PET-MAD-S 1.6 (machine-learned potential) gives the Hf-Al compound HfAl$_5$ (Cmmm) an atomic volume of 16.7 Å3/atom. r²SCAN predicts that Zr$_2$NTe (P6$_3$/mmc) has a basal-plane ρ$_e$-ph at room temperature of 31.26 uOhm cm, a phonon-limited resistivity along the c axis at room temperature of 27.25 uOhm cm, an electron-phonon coupling constant λ of 0.525 and a mean free path of electrons at room temperature of 5.314 nm. PET-MAD-S 1.6+D3(BJ) (machine-learned potential) predicts that YTeBr (Pmmn) has an atomic volume of 34.6 Å3/atom. evGW0@r²SCAN predicts that KCdPO$_4$ (I$\bar{4}$) has a calculated lowest direct band-gap energy E$_{dir}$ of 6.707 eV.